compound & space group & system & method & remark & result \\
\hline
hexagonal elpasolite Cs$_{2}$NaAlF$_{6}$ & - & electron carriers & HSE06 + SOC & - & highest power factor normalised by the relaxation time at room temperature 2.8 ×10¹⁰ W/(m K² s); highest power factor normalised by the relaxation time at 600 K 7.8 ×10¹⁰ W/(m K² s); highest power factor normalised by the relaxation time at 900 K 14 ×10¹⁰ W/(m K² s) \\
lithium zinc antimonide & F$\bar{4}$3m & - & r2SCAN meta-GGA & - & average on-site force constant of Li 35 N/m; average on-site force constant of Zn 61 N/m; average on-site force constant of Sb 115 N/m \\
Y(CN$_{2}$)F & Cmcm & at 300 K & r2SCAN meta-GGA & - & frequency at which the normalised accumulated lattice thermal conductivity for 100 nm crystallites reaches 50% 111 cm^-1; frequency at which the normalised accumulated lattice thermal conductivity for 100 nm crystallites reaches 90% 267 cm^-1 \\
KSb2 & C2/m & at 300 K & r2SCAN+rVV10 & - & median group velocity of heat-carrying phonons along the direction of lowest thermal conductivity 0.92 km/s; median lifetime of the phonons responsible for heat conduction along the hardest heat-flow direction 8.0 ps \\
potassium diuranate & P2$_{1}$/c & electron carriers & r2SCAN + SOC & - & S (900 K, doping 1e+18 cm⁻³) -722 uV/K; S (900 K, doping 1e+19 cm⁻³) -526 uV/K; S (900 K, doping 1e+20 cm⁻³) -328 uV/K; S (900 K, doping 1e+21 cm⁻³) -135 uV/K \\
Ge2AsS2 & C2/m & holes & r2SCAN + SOC & The undoped crystal's own electrons and holes change the coefficient by 10 μV/K or more up to 10²¹ per cm³ at 300 K, up to 10²¹ at 600 K and up to 10²¹ at 900 K, and the second set's often at heavier doping and lower temperature too. Those values hang on the overlap, and on giving electrons and holes the same relaxation time. r2SCAN can close a real gap. HSE06 gives these bands no gap & S (600 K, doping 1e+18 cm⁻³) 11 uV/K; S (600 K, doping 1e+19 cm⁻³) 11 uV/K; S (600 K, doping 1e+20 cm⁻³) 10 uV/K; S (600 K, doping 1e+21 cm⁻³) 4 uV/K \\
Rh3PrC & Pm-3m, no. 221 & - & HSE06 hybrid DFT & - & intrinsic carrier concentration at room temperature 1.4e+21 per cm³; intrinsic carrier concentration at 600 K 1.4e+21 per cm³; intrinsic carrier concentration at 900 K 1.5e+21 per cm³ \\
KSmPdO$_{3}$ & C2/m & at 300 K & r2SCAN meta-GGA & - & median group velocity of heat-carrying phonons along the direction of lowest thermal conductivity 1.7 km/s; median lifetime of the phonons responsible for heat conduction along the hardest heat-flow direction 15 ps \\
Mg2PdF8 & C2/m & - & r2SCAN meta-GGA & - & RMS atomic displacement (F, a axis, 298 K) 0.108 Å; rms vibrational amplitude of F in the b direction at 298 K 0.108 Å; F c-axis RMS displacement at 298 K 0.106 Å \\
AlScSe3 & Ama2, no. 40 & - & r2SCAN + SOC & - & undoped electrical conductivity over relaxation time along the a axis at 900 K 0.00035 ×10¹⁸ per Ω m s; intrinsic b-axis conductivity per unit relaxation time (σ$_{b}$/τ) at T = 900 K 1.5e-05 ×10¹⁸ per Ω m s; c-axis electrical conductivity per relaxation time σ/τ of the undoped material at 900 K 9.3e-05 ×10¹⁸ per Ω m s \\
terbium oxysulfide & P$\bar{3}$m1 & - & r2SCAN meta-GGA & - & Tb c-axis RMS displacement at 298 K 0.063 Å; root mean square atomic displacement (Tb, ⊥ c, 298 K) 0.062 Å; O c-axis RMS displacement at 298 K 0.072 Å; root mean square atomic displacement (O, ⊥ c, 298 K) 0.074 Å; S c-axis RMS displacement at 298 K 0.069 Å; root mean square atomic displacement (S, ⊥ c, 298 K) 0.075 Å \\
CuMnF$_{6}$ & R$\bar{3}$ & - & r2SCAN+U and HSE06 & - & high-frequency dielectric constant 2.96; ε$_{ionic}$ 2.96; real part of the refractive index 1.72; birefringence Δn 0.036; below-gap reflectance 0.070; electronic polarizability α$_{e}$ 8.69 Å³ per formula unit \\
MgAl$_{2}$ & I4$_{1}$/amd & - & r2SCAN meta-GGA & - & superconducting pairing gap 0.16 meV; spread in the pairing gap Δ 25 %; London magnetic penetration depth 27 nm; coherence length ξ 1100 nm; phonon-enhanced Sommerfeld coefficient 4.0 mJ/(K² mol of formula units); spin-summed density of states at the Fermi energy 0.38 per eV per atom \\
CuHg2AlTe4 & Pmn21 & - & r2SCAN+rVV10 and r2SCAN & - & second-order elastic constant C$_{44}$ 15.3 GPa; second-order elastic constant C$_{55}$ 15.0 GPa; second-order elastic constant C$_{66}$ 16.6 GPa \\
RhSb$_{3}$S$_{8}$ & R$\bar{3}$m & - & r2SCAN+rVV10 & - & Rh c-axis RMS displacement at 298 K 0.109 Å; root mean square atomic displacement (Rh, ⊥ c, 298 K) 0.081 Å; Sb c-axis RMS displacement at 298 K 0.133 Å; root mean square atomic displacement (Sb, ⊥ c, 298 K) 0.088 Å; S c-axis RMS displacement at 298 K 0.119 Å; root mean square atomic displacement (S, ⊥ c, 298 K) 0.111 Å \\
Ca$_{2}$MgMoO$_{6}$ & P2$_{1}$/c & - & r2SCAN meta-GGA & - & frequency of the most intense IR-active phonon 339 cm^-1; intensity of the strongest infrared line 1171 km/mol; infrared intensity sum 11183 km/mol; wavenumber of the highest-lying longitudinal polar phonon 774 cm^-1 \\